{"compound": "step c-[CH(O)CH2CH2CHCHCH](ad) → chd(ad) + O(ad) on the (111) facet of Rh", "system": "chd: 1,3-cyclohexadiene", "method": "rev-vdW-DF2", "remark": "not checked against measurements", "ΔE_rxn (species adsorbed separately) [eV]": -0.48}
{"compound": "surface reaction CH2CCHCCH(a) → CH2CCHC(a) + CH(a) on NiSi(010) terminated by both Ni and Si atoms (cell with b < a < c)", "method": "RPBE//rev-vdW-DF2", "remark": "not checked against measurements", "ΔE_rxn (species adsorbed separately) [eV]": 0.20}
{"compound": "hydroxylated rutile SnO2(110), with 4.7 terminal OH and 4.7 bridging OH per nm²", "system": "reaction OH* + BuSH → SBu* + H2O (BuSH = butanethiol), 1.29 nm² cell", "method": "rev-vdW-DF2//r2SCAN+rVV10", "remark": "not checked against measurements; sensitive to the slab's thickness", "ΔE, separated reactants → adsorbed products [eV]": -0.67, "reaction energy including product desorption, relative to the separated reactants [eV]": -0.15, "product desorption energy [eV]": 0.52}
{"compound": "reaction Ti(CH3)CpCl2* → TiCpCl2* + CH3* on Al-terminated γ-TiAl(110)", "method": "optB88-vdW//rev-vdW-DF2", "remark": "this method puts whole depositions too far uphill", "ΔE_rxn (species adsorbed separately) [eV]": -0.57}
{"compound": "O2* dissociation to 2 O* on Ru(0001) pre-covered with 11.8 O atoms/nm²", "system": "1.02 nm² of surface per periodic cell", "method": "rev-vdW-DF2", "remark": "not checked against measurements", "ΔE_rxn (species adsorbed separately) [eV]": -2.66}
{"compound": "RuCl2(CO)* → RuCl2* + CO* step on ruthenium/silicon-terminated CsCl-type RuSi(110)", "method": "RPBE//rev-vdW-DF2", "remark": "this method puts whole depositions too far uphill", "ΔE_rxn (species adsorbed separately) [eV]": -0.16}
{"compound": "reaction TaF5* + SiI3* → TaF4* + SiFI3* on the Si-terminated TaSi2(10-12) surface", "method": "r2SCAN+rVV10//rev-vdW-DF2", "remark": "this method puts whole depositions too far uphill", "ΔE_rxn (species adsorbed separately) [eV]": 0.44}
{"compound": "CH3OH* + F* -> CH3O* + HF* on W (110)", "method": "RPBE//rev-vdW-DF2", "remark": "not checked against measurements", "ΔE_rxn (species adsorbed separately) [eV]": 0.23}
{"compound": "reaction MoH2Cp2* + H* → MoHCp2* + H2* on Si-terminated tetragonal MoSi2(112)", "method": "r2SCAN+rVV10//rev-vdW-DF2", "remark": "this method puts whole depositions too far uphill", "ΔE_rxn (species adsorbed separately) [eV]": 0.14}
{"compound": "decomposition of adsorbed CHCC to adsorbed CH and adsorbed C2 on Co/Si-terminated CoSi(100)", "method": "RPBE//rev-vdW-DF2", "remark": "not checked against measurements", "ΔE_rxn (species adsorbed separately) [eV]": 0.55}
{"compound": "the reaction AlClI2* → AlI2* + Cl* on Al/Co-terminated CoAl(110)", "method": "r2SCAN+rVV10//rev-vdW-DF2", "remark": "this method puts whole depositions too far uphill; an adsorbate has partly split; a bond is so stretched that an adsorbate may be little more than its pieces; the slab's lower magnetic state isn't used", "ΔE_rxn (species adsorbed separately) [eV]": 0.12}
{"compound": "scission of surface-bound CHCHC into surface-bound CHC and CH on Co(0001)", "method": "RPBE//rev-vdW-DF2", "remark": "not checked against measurements", "ΔE_rxn (species adsorbed separately) [eV]": -0.01}
{"compound": "*MoOCl2 → *MoCl2 + *O over Mo(321)", "method": "rev-vdW-DF2", "remark": "this method puts whole depositions too far uphill", "ΔE_rxn (species adsorbed separately) [eV]": -0.48}
{"compound": "OH-terminated α-quartz SiO2(0001) (geminal silanols, 9.7 OH/nm²)", "system": "etch step (*O)2SiF2 + COF2(g) → (*O)SiF3 + *OCOF (COF2 breaking the Si-O back bond), computational cell spanning 1.44 nm² in the surface plane", "method": "RPBE//r2SCAN+rVV10", "remark": "not checked against measurements; other bonds change too", "energy of reaction from isolated reactants to product at the most favorable site sampled [eV]": 1.46}
{"compound": "clean (111) surface of copper", "system": "reaction C5H7O2* + H2O → Hacac + OH* at a full inhibitor layer of acetylacetone (enol) (bound by Hacac → C5H7O2* + ½ H2; 2.7 per nm²), cell footprint 1.48 nm²", "method": "rev-vdW-DF2//r2SCAN+rVV10", "remark": "r2SCAN+rVV10 missed its lab check on layers' densities and losses", "reaction energy including product desorption, relative to the separated reactants [eV]": 0.44}
{"compound": "a-HfO2 slab with 6.7 surface OH per nm²", "system": "reaction [C2H5S]* + Hf(NMe2)4 → NMe2* + [C2H5S]Hf(NMe2)3 (Hf(NMe2)4 = tetrakis(dimethylamido)hafnium) at a full inhibitor layer of ethanethiol (bound by EtSH + OH* → C2H5S* + H2O; 3.3 per nm²), cell footprint 1.19 nm²", "method": "ωB97M-V//r2SCAN+rVV10", "remark": "not checked against measurements; in the adsorbed product the ligand only bridges to the surface; one patch of a glass that a learned potential made", "ΔE, separated reactants → adsorbed products [eV]": -0.90}
{"compound": "the reaction CH2CCH* → CH2C* + CH* on N/Ti-terminated TiN(100)", "method": "optB88-vdW//rev-vdW-DF2", "remark": "not checked against measurements", "ΔE_rxn (species adsorbed separately) [eV]": 1.70}
{"compound": "the reaction Cu(dmap)* + H* → Cu* + Hdmap* on Al-terminated θ-CuAl2(001)", "system": "Hdmap: 1-dimethylamino-2-propanol, dmap: 1-dimethylamino-2-propoxide", "method": "RPBE//rev-vdW-DF2", "remark": "this method puts whole depositions too far uphill; the surface itself rearranges", "ΔE_rxn (species adsorbed separately) [eV]": 1.03}
{"compound": "hydrogen-covered Si(001)-(2×1) surface, apart from the reaction site, with one phosphorus atom directly underneath that site", "system": "reaction SiH2Cl2(g) → SiH2Cl* + Cl* (dissociative adsorption) at the two atoms of one dimer (bare Si and bare Si), cell cross-section 2.36 nm² parallel to the surface", "method": "HSE06-D3(BJ)//r2SCAN+rVV10", "remark": "not checked against measurements; its electronic state is in doubt", "reaction energy relative to the separated reactants [eV]": -1.66}
{"compound": "clean (111) surface of platinum", "system": "reaction RuCpEt(CO)2 → C9H9O2Ru* + H* (by C-H scission; RuCpEt(CO)2 = dicarbonyl(cyclopentadienyl)(ethyl)ruthenium), cell footprint 1.07 nm²", "method": "r2SCAN+rVV10", "remark": "not checked against measurements; its electronic state is in doubt", "ΔE, separated reactants → adsorbed products [eV]": -2.66}
{"compound": "a-Al2O3 slab with 7.2 surface OH per nm²", "system": "reaction O-H* + CoCp(CO)2 → O-Co(CO)2* + CpH (CoCp(CO)2 = dicarbonyl(cyclopentadienyl)cobalt), cell footprint 1.11 nm²", "method": "ωB97M-V//r2SCAN+rVV10", "remark": "not checked against measurements; one patch of a glass that a learned potential made; the slab has a lower form", "ΔE, separated reactants → adsorbed products [eV]": -0.13, "reaction energy including product desorption, relative to the separated reactants [eV]": 0.16, "product desorption energy [eV]": 0.30}
{"compound": "Si(111) with one H on each top Si atom", "system": "etch step (*Si)SiHCl2 + H(g) → *Si• + SiH2Cl2(g) (H• breaking the last Si-Si back bond), simulation cell with a 1.15 nm² cross-section parallel to the surface", "method": "HSE06-D3(BJ)//r2SCAN+rVV10 with a CCSD(T) cluster correction", "remark": "not checked against measurements", "reaction energy at infinite separation of both reactants and products [eV]": -0.83, "E(adsorbed products) − E(separated reactants) [eV]": -1.16, "desorption energy (E_des) of the gas-phase product [eV]": 0.34}
{"compound": "reaction Ti(CH3)2Cp2* → Ti(cyclo[CCHCHCHCH])(CH3)2(Cp)* + H* on Si-terminated C49-TiSi2(021) (axes a < c < b)", "method": "optB88-vdW//rev-vdW-DF2", "remark": "this method puts whole depositions too far uphill", "ΔE_rxn (species adsorbed separately) [eV]": -0.15}
{"compound": "the reaction Al(CH3CH(CH2)CH3)3I* + ScI2* → Al(CH3CH(CH2)CH3)2I* + Sc(CH3CH(CH2)CH3)I2* on Al/Sc-terminated Al3Sc(111)", "method": "optB88-vdW//rev-vdW-DF2", "remark": "this method puts whole depositions too far uphill; an adsorbate has partly split", "ΔE_rxn (species adsorbed separately) [eV]": -0.79}
{"compound": "*AlHCl2 → *AlCl2 + *H over Ni(111)", "method": "RPBE//rev-vdW-DF2", "remark": "this method puts whole depositions too far uphill", "ΔE_rxn (species adsorbed separately) [eV]": -0.99}
{"compound": "non-crystalline Si3N4 with 4.3 surface NH2 and 4.3 surface NH per square nanometer", "system": "reaction HCOOH → O2CH* + H* (by O-H scission, opening one of the surface's Si-N bonds), cell footprint 1.16 nm²", "method": "rev-vdW-DF2//r2SCAN+rVV10", "remark": "not checked against measurements; its edge-sharing tetrahedra may be unusually reactive; one patch of a glass that a learned potential made; the slab has a lower form", "ΔE, separated reactants → adsorbed products [eV]": -0.81}
{"compound": "surface step Ir(CH2CHCH2)(CO)3* + H* → Ir(CO)3* + CH3CHCH2* on the Al/Ir-terminated (110) face of IrAl", "method": "optB88-vdW//rev-vdW-DF2", "remark": "this method puts whole depositions too far uphill", "ΔE_rxn (species adsorbed separately) [eV]": -0.24}
{"compound": "IrF6* + Si* -> IrF5* + SiF* on Ir (111)", "method": "optB88-vdW//rev-vdW-DF2", "remark": "this method puts whole depositions too far uphill", "ΔE_rxn (species adsorbed separately) [eV]": -2.60}
{"compound": "ZrO2 glass", "system": "reaction Zr-O + NH3 → Zr-NH2 + H-O of one molecule with one Zr-O bond, for cleavage of one 2.03 Å bond selected for a low transition-state energy, where the attacked Zr has 7 O neighbors and the departing O has 3 Zr neighbors, with angles of 106° and 110° to the bond at that O", "method": "rev-vdW-DF2 on r2SCAN+rVV10 geometries", "remark": "the same calculation in r2SCAN+rVV10 missed its lab check on reaction energies; a learned potential made the glass; other bonds change too; the search is unsure in glasses with a metal; the attacked bond doesn't fully break", "energy of reaction from the separated gas molecule and glass, negative when energetically favored [eV]": 0.12}
{"compound": "the reaction Mo(NH2)Cp2* → Mo(NH2)(Cp)* + (Cp)* on Mo/N-terminated β-Mo2N(001)", "method": "RPBE//rev-vdW-DF2", "remark": "this method puts whole depositions too far uphill", "ΔE_rxn (species adsorbed separately) [eV]": -0.71}
{"compound": "otherwise clean Si(001)-(2×1) with one subsurface C atom directly below the reaction site", "system": "reaction SiH3* → SiH2* + H* (decomposition of an adsorbed fragment; the group's H moves to a surface Si atom that is three or more bonds from its site, and its Si atom bonds to a surface Si atom that is two bonds from its site) at the two atoms of one dimer (Si-SiH3 and Si-H), cell cross-section 2.36 nm² parallel to the surface", "method": "rev-vdW-DF2//r2SCAN+rVV10", "remark": "not checked against measurements", "reaction energy to the product, at the best site found [eV]": -1.27}
{"compound": "the reaction C2H6* → 2 CH3* on Si/Ti-terminated Ti5Si3(0001)", "method": "r2SCAN+rVV10//rev-vdW-DF2", "remark": "not checked against measurements; run without spin, with rev-vdW-DF2's change with spin added; the program warned about an electronic state", "ΔE_rxn (species adsorbed separately) [eV]": -1.99}